{"formula": "tetragonal ordered AlP0.5As0.5", "sg": "P-4m2", "xc": "HSE06", "computed energy gap [eV]": 2.08}
{"formula": "zinc-blende GaAs", "sg": "F-43m", "xc": "HSE06", "computed energy gap [eV]": 1.42, "lab value": "band gap 1.42 eV (300 K, bulk)"}
{"formula": "monoclinic TaNb5AsP5", "sg": "Cm", "case": "+2.25% (010) biaxial strain, out-of-plane dimension fixed", "xc": "PBEsol", "computed energy gap [eV]": 0.00}
{"formula": "CoWP", "sg": "Pnma", "xc": "LAK", "computed energy gap [eV]": 0.00}
{"formula": "trigonal GaAl2P2As", "sg": "P3m1", "xc": "r2SCANh", "computed energy gap [eV]": 1.99}
{"formula": "tetragonal CuMnVF6", "sg": "P4_2nm", "xc": "HSE06", "computed energy gap [eV]": 1.20}
{"formula": "rhombohedral ordered CoGe0.25Si0.75", "sg": "R3", "case": "(0001) biaxial strain, ε = -1.5%", "xc": "HSEsol", "computed energy gap [eV]": 0.00}
{"formula": "orthorhombic BaBr2", "sg": "Pnma", "case": "2 GPa", "xc": "PBEsol", "computed energy gap [eV]": 3.93}
{"formula": "cubic IrSi", "sg": "P2_13", "xc": "r2SCAN+rVV10", "computed energy gap [eV]": 0.00}
{"formula": "CsRbTeI6", "sg": "F-43m", "xc": "HSE06", "computed energy gap [eV]": 1.80}
{"formula": "monoclinic HfPtS4", "sg": "P2/m", "xc": "GW (G0W0@PBEsol)", "computed energy gap [eV]": 1.51}
{"formula": "PtPdSe2S2", "sg": "P21/c", "case": "+1.6% biaxial strain in the (001) plane", "xc": "PBEsol", "computed energy gap [eV]": 0.37}
{"formula": "cubic LaB6", "sg": "Pm-3m", "case": "[001] axis strained uniaxially by +0.75%", "xc": "PBEsol", "computed energy gap [eV]": 0.00}
{"formula": "tetragonal KNbO3", "xc": "r2SCAN", "computed energy gap [eV]": 2.00}
{"formula": "trigonal ordered WS1.5Se0.5", "sg": "P3m1", "xc": "HSE06@PBE", "computed energy gap [eV]": 1.40}
{"formula": "PbGeSe2", "sg": "P4mm", "xc": "rVV10", "remark": "doubtful: the gap is so narrow that the bands may be crossed or inverted", "computed energy gap [eV]": 0.02}